Calculated properties

a free-standing (001) film of 6 cation layers cut from polar orthorhombic (Pca21) HfO2, polar axis c, 1×2 cell, with 3 × (F⁻ added on the positive face and O replaced by F on the negative face) per 52 Å² cell / r2SCAN+rVV10 (remark: not checked against measurements; it may have no barrier to the lower form; only metastable) / avg. cation Bader charge, cation layer no. 1 from positive polar face: 2.65 e / avg. cation Bader charge, cation layer no. 2 from positive polar face: 2.66 e / avg. cation Bader charge, cation layer no. 3 from positive polar face: 2.66 e / avg. cation Bader charge, cation layer no. 4 from positive polar face: 2.66 e / avg. cation Bader charge, cation layer no. 5 from positive polar face: 2.65 e / avg. cation Bader charge, cation layer no. 6 from positive polar face: 2.64 e
unsupported 2-cation-layer (100) slab cleaved from ferroelectric o-ZrO2 (Pca21), c as the polar axis, unpassivated / r2SCAN+rVV10 (remark: not checked against measurements; the film left that phase as it relaxed, and what it became depends on the search) / mean cation Bader charge Q_B in cation layer 1 from the surface, averaged over the upper and lower faces: 2.60 e
slab model of the antipolar orthorhombic Pbca Hf0.5Zr0.5O2 (100) surface (free-standing, 4 cation layers), clean slab, Hf and Zr on alternating planes, indexed to a 10.0 × 5.2 × 5.1 Å bulk cell / r2SCAN+rVV10 (remark: not checked against measurements) / mean cation Bader charge Q_B in cation layer 1 from the surface, averaged over the upper and lower faces: 2.58 e / mean cation Bader charge Q_B in cation layer 2 from the surface, averaged over the upper and lower faces: 2.66 e
unsupported (101) slab of rutile TiO2 (space group P42/mnm) containing 6 cation layers, (2×1) surface cell of 50 Å², 5 HF adsorbed per side / r2SCAN+rVV10 (remark: not checked against measurements) / mean cation Bader charge Q_B in cation layer 1 from the surface, averaged over the upper and lower faces: 2.40 e / mean cation Bader charge Q_B in cation layer 2 from the surface, averaged over the upper and lower faces: 2.37 e / mean cation Bader charge Q_B in cation layer 3 from the surface, averaged over the upper and lower faces: 2.36 e